DFT results

r²SCAN+U gives Tutton salt Rb2Mn(SeO4)2·6H2O an electrons per atom (filled shells, Se 4p) of 1.4, a band centre from the valence band top (filled shells, Se 4p) of -6.45 eV, an electrons per atom (filled shells, O 2p) of 5.0 and a band centre from the valence band top (filled shells, O 2p) of -4.14 eV.

r²SCAN+U+rVV10 predicts that V2ICl5 (space group P1) has a sizes of spin moments (with spin-orbit coupling, V) of 1.71 μB.

r2SCAN predicts that Tm3Ir (space group Pnma) has a volume of 25.2 Å³ per atom.

r²SCAN+rVV10 predicts that KCrSnSe4 (potassium chromium tin selenide) (space group Pm) has an energy above hull of 0.0 meV/atom, a cohesive energy of 3.58 eV/atom, a density of 4.52 g/cm³ and a formation energy with spin-orbit coupling of -0.869 eV/atom.

r²SCAN+U predicts that iota-phase Ce7O12 has a magnetic moment of 0.21 μB per atom.

r²SCAN+rVV10 predicts that C28H24Co2N6O12 (space group P-1) has a nearest neighbours (Co–O) of 1.97 Å.

r2SCAN gives Hf3PN6 (space group Cmc21) a unscreened plasma energy of free electrons of 2.58 eV, a least unscreened plasma energy over polarisations of 0.43 eV, a lowest plasmon of 14.35 eV, a sunlight absorbed by an opaque piece of 71 %, a daylight through a 10 nm film of 81 % and a width of hyperbolic range of 1.27 eV.

r2SCAN gives TiCrB2 (titanium chromium boride) (space group Amm2) a unscreened plasma energy of free electrons of 2.33 eV, a least unscreened plasma energy over polarisations of 1.92 eV, a lowest plasmon of 23.39 eV, a sunlight absorbed by an opaque piece of 43 %, a daylight through a 10 nm film of 25 % and a width of hyperbolic range of 0.00 eV.

r2SCAN gives CaLaPd4In2 (space group P-6m2) a resistivity times mean free path along worst axis of 20.3 ×10⁻¹⁶ Ω m².

r2SCAN predicts that AgAl3 intermetallic (space group Pmmn) has a reflectance (450 nm) of 84 %, a reflectance (550 nm) of 82 %, a reflectance (633 nm) of 81 % and a reflectance (650 nm) of 81 %.

r2SCAN predicts that RbAuCl2 (rubidium gold chloride) (space group R-3m) has a r2SCAN gap without the coupling of 3.99 eV.

r²SCAN+rVV10 predicts that (H3O)(HF)F (space group P2_1/c) has a formation energy of -1.46 eV per atom.

r²SCAN+rVV10 gives Tl3PaS4 (thallium protactinium sulfide) (space group Cmmm) an electrons per atom (filled shells, S 3p) of 4.4 and a band centre from the valence band top (filled shells, S 3p) of -2.70 eV.

r2SCAN predicts that Rh3Zn2Si (rhodium zinc silicide) (space group Cmmm) has a permittivity at 633 nm (ε1) of 2.7 and a permittivity at 633 nm (ε2) of 18.

r2SCAN gives CaMoB4 (calcium molybdenum boride) (space group P6/mmm) an interband ε2 (0.5 eV) of 44, an interband ε2 (0.75 eV) of 41, an interband ε2 (1 eV) of 33, an interband ε2 (1.25 eV) of 26, an interband ε2 (1.5 eV) of 18 and an interband ε2 (2 eV) of 13.

r²SCAN+rVV10 gives La2MgAlTe5 (space group Cmc21) a field gradient Vzz (Mg) of 0.28 ×10²¹ V/m², a field gradient's asymmetry (Mg) of 0.27, a quadrupole coupling size (Mg) of 1.33 MHz, a highest NQR line (Mg) of 0.393 MHz, a field gradient Vzz (Al) of -0.83 ×10²¹ V/m² and a field gradient's asymmetry (Al) of 0.55.

r2SCAN predicts that Sc3Ir4Al8 (space group Fm-3m) has a unscreened plasma energy of free electrons of 2.22 eV, a lowest plasmon of 18.38 eV, a sunlight absorbed by an opaque piece of 48 %, a daylight through a 10 nm film of 33 % and a mean interband ε2 from 800 to 2500 nm of 33.

r2SCAN predicts that Na2CePuS4 (sodium cerium plutonium sulfide) (space group P2/m) has a mean Bader charge (Na) of 0.87 e, a mean Bader charge (Ce) of 1.87 e, a mean Bader charge (Pu) of 1.83 e and a mean Bader charge (S) of -1.36 e.

r2SCAN predicts that BaPdAuGa2 intermetallic (space group P4/nmm) has a states at the Fermi level of 0.57 per eV per atom.

r2SCAN predicts that Au12Zn6Ge (gold zinc germanide) (space group R-3) has a states at Fermi level with spin-orbit coupling of 0.27 per eV per atom.

r2SCAN predicts that AuHf4N2S (space group P-6m2) has a plasma frequency of 3.42 eV, a rms Fermi velocity of 4.68 ×10⁵ m/s, a resistivity times mean free path of 21.2 ×10⁻¹⁶ Ω m², a lowest plasma frequency of 2.36 eV, a highest plasma frequency of 3.84 eV and a resistivity times mean free path along best axis of 17.5 ×10⁻¹⁶ Ω m².

r2SCAN predicts that InSe2O5F (space group C222_1) has a formation energy of -1.28 eV per atom.

r²SCAN+rVV10 predicts that Rb3InSb2 (rubidium indium antimonide) (space group Ibam) has an energy above hull of 0.0 meV/atom, a cohesive energy of 2.35 eV/atom, a density of 4.01 g/cm³ and a formation energy with spin-orbit coupling of -0.563 eV/atom.

r2SCAN predicts that Sc2PtP (scandium platinum phosphide) (space group Amm2) has a mean Bader basin volume (Sc) of 10.7 Å³, a mean Bader basin volume (Pt) of 27.2 Å³ and a mean Bader basin volume (P) of 23.8 Å³.

r2SCAN predicts that Fe2CoSi (iron cobalt silicide) (space group P4mm) has a volume of 10.9 Å³ per atom.

r2SCAN gives LaNiAuAl5 (space group Imm2) a resistivity times mean free path along worst axis of 19.6 ×10⁻¹⁶ Ω m².

r2SCAN gives LaRh3Zn2 intermetallic (space group P6/mmm) an interband ε2 (3 eV) of 10 and an interband ε2 (5 eV) of 6.4.

r²SCAN+rVV10 gives Sr4SbP2 (space group I-42d) a states at the Fermi level per eV per atom of its element (Sr 4d) of 0.31, a states at the Fermi level per eV per atom of its element (Sb 5s) of 0.010, a states at the Fermi level per eV per atom of its element (Sb 5p) of 1.89 and a states at the Fermi level per eV per atom of its element (P 3p) of 1.31.

r2SCAN predicts that K2MoO2(P2O7) (space group C2/c) has a field gradient Vzz (Mo) of 10.4 ×10²¹ V/m², a field gradient's asymmetry (Mo) of 0.61, a quadrupole coupling size (Mo) of 5.55 MHz and a highest NQR line (Mo) of 1.56 MHz.

r²SCAN+rVV10 gives NaCu2SbCl6 (space group R-3) a field gradient Vzz (Na) of -0.015 ×10²¹ V/m², a field gradient's asymmetry (Na) of 0.00, a quadrupole coupling size (Na) of 0.038 MHz, a highest NQR line (Na) of 0.019 MHz, a field gradient Vzz (Cu) of 9.63 ×10²¹ V/m² and a field gradient's asymmetry (Cu) of 0.00.

r2SCAN gives CsMnN2 (cesium manganese nitride) (space group Cmce) a states at the Fermi level per eV per atom of its element (Mn 3d) of 0.55 and a states at the Fermi level per eV per atom of its element (N 2p) of 0.17.

r²SCAN+rVV10 shifted to the HSE06 gap predicts that NbBr3F6 (space group P-1) has a refractive index at 589 nm (at 48° from b) of 1.58, a refractive index at 589 nm (at 51° from a) of 1.79 and a refractive index at 589 nm (at 31° from c) of 2.15.